monoclinic hafnium oxide [P21/c], pair made of an Al dopant on a Hf site and a W dopant on a Hf site, charge 0, spin 1/2, about C1 symmetry, nucleus: O with 1 W at 1.99 Å and 2 Hf at 2.09 to 2.15 Å, 1.99 Å from the atom with the most spin by PBEsol on HSE06 geometries → ¹⁷O Fermi contact term -0.15 MHz, ¹⁷O anisotropic HFCC A_aniso (A∥ = A_iso + 2A_aniso) -4.27 MHz, e²qQ/h for ¹⁷O -2.59 MHz, Voronoi atomic spin population ρ 0.035 electrons
baddeleyite (zirconia), pair made of a Sc dopant on a Zr site and a Ti dopant on a Zr site, charge 0, spin 1/2, about C1 symmetry, nucleus: O with 3 Zr at 2.04 to 2.18 Å, 2.9 Å from the atom with the most spin by DD-PBE0 on HSE06 geometries (remark: a lower, rearranged state exists) → ¹⁷O Fermi contact term -3.98 MHz, ¹⁷O anisotropic HFCC A_aniso (A∥ = A_iso + 2A_aniso) -5.35 MHz, e²qQ/h for ¹⁷O -0.95 MHz, Voronoi atomic spin population ρ 0.030 electrons
ordered Hf0.5Zr0.5O2 [Pc], pair made of a N dopant on an O site and a Ti dopant on a Hf site, polar orthorhombic phase, Hf and Zr in alternate (001) planes, charge 0, spin 1/2, on the O site with 2 Hf and 1 Zr at a mean 2.11 Å, about C1 symmetry, nucleus: O with 2 Hf at 2.03 to 2.16 Å and 1 Zr at 2.16 Å, 2.69 Å from the atom with the most spin by r²SCAN on HSE06 geometries (remark: this charge is never the stable one; in a test radical the isotropic part was over 25% off the all-electron value) → ¹⁷O Fermi contact term -14.6 MHz, ¹⁷O anisotropic HFCC A_aniso (A∥ = A_iso + 2A_aniso) -7.24 MHz
B4 zinc oxide, pair made of a N dopant on an O site and Li at an interstitial site, charge +1, spin 1/2, about Cs symmetry, nucleus: O with 4 Zn at 1.93 to 2.00 Å, 3.14 Å from the atom with the most spin by r²SCAN on HSE06 geometries (remark: in a test radical the isotropic part was over 25% off the all-electron value) → ¹⁷O Fermi contact term -13.8 MHz, ¹⁷O anisotropic HFCC A_aniso (A∥ = A_iso + 2A_aniso) -8.50 MHz
MgO [Fm-3m], Ga on Mg's site next to Ti on Mg's site, charge 0, spin 1/2, about C2v symmetry, nucleus: O with 4 Mg at 1.90 to 2.15 Å and 1 Ti at 2.05 Å, 2.05 Å from the atom with the most spin, mean of 2 alike by PBEsol on HSE06 geometries (remark: this charge is never the stable one) → ¹⁷O Fermi contact term 10.8 MHz, ¹⁷O anisotropic HFCC A_aniso (A∥ = A_iso + 2A_aniso) 2.35 MHz, e²qQ/h for ¹⁷O 2.77 MHz, Voronoi atomic spin population ρ 0.013 electrons
cubic Y2O3 [Ia-3], Al on Y's site next to Al on Y's site, charge +1, spin 1/2, on the Y site with 6 O at a mean 2.28 Å and the Y site with 6 O at a mean 2.28 Å, about C1 symmetry, nucleus: O with 1 Al at 1.82 Å and 2 Y at 2.33 to 2.35 Å, 2.84 Å from the atom with the most spin by DD-PBE0 on HSE06 geometries (remark: a lower, rearranged state exists) → ¹⁷O Fermi contact term -11.2 MHz, ¹⁷O anisotropic HFCC A_aniso (A∥ = A_iso + 2A_aniso) -11.4 MHz, e²qQ/h for ¹⁷O -2.39 MHz, Voronoi atomic spin population ρ 0.065 electrons
alpha-quartz SiO2 [P3221], Ge on Si's site next to interstitial Cu, charge 0, spin 1/2, about C1 symmetry, nucleus: O with 2 Si at 1.65 to 1.66 Å and 1 Cu at 1.98 Å, 1.98 Å from the atom with the most spin by HSE06 (remark: this charge is never the stable one) → ¹⁷O Fermi contact term -20.2 MHz, ¹⁷O anisotropic HFCC A_aniso (A∥ = A_iso + 2A_aniso) -3.00 MHz, Voronoi atomic spin population ρ 0.019 electrons, spin-up minus spin-down s occupation in the atom's PAW sphere 0.002 electrons, p-orbital spin population in the atom's PAW sphere 0.011 electrons
theta-alumina, pair made of a Hf dopant on an Al site and an O vacancy, charge 0, spin 1/2, on the Al site with 6 O at a mean 1.93 Å and the O site with 3 Al at a mean 1.79 Å, about Cs symmetry, nucleus: O with 3 Al at 1.78 to 1.87 Å, 3.95 Å from the atom with the most spin, mean of 2 alike by HSE06 → ¹⁷O Fermi contact term 0.71 MHz, ¹⁷O anisotropic HFCC A_aniso (A∥ = A_iso + 2A_aniso) -0.98 MHz, e²qQ/h for ¹⁷O 2.85 MHz, EFG asymmetry parameter η 0.09, Voronoi atomic spin population ρ 0.001 electrons, p-orbital spin population in the atom's PAW sphere 0.001 electrons